Computed values

| crystal | symmetry | theory | result |
|---|---|---|---|
| MnCo₂H₃ | Pmmm | r2SCAN meta-GGA | largest atomic magnetic moment 2.92 Bohr magnetons; μ0M 1.74 T; absolute value of the spin polarization at EF 17 %; min(E_non-FM) − EFM 31.7 meV per magnetic atom |
| NaCoN | P4/nmm | r2SCAN meta-GGA | largest atomic magnetic moment 0.80 Bohr magnetons; μ0M 0.00 T; absolute value of the spin polarization at EF 0.0 %; min(E_non-FM) − EFM -10.4 meV per magnetic atom |
| NpCoGe | Pnma | r2SCAN meta-GGA | largest atomic magnetic moment 3.53 Bohr magnetons; μ0M 0.57 T; absolute value of the spin polarization at EF 30 % |
| CoVCl₆ | C2 | r²SCAN+U | largest atomic magnetic moment 2.65 Bohr magnetons; μ0M 0.00 T; min(E_non-FM) − EFM -2 meV per magnetic atom |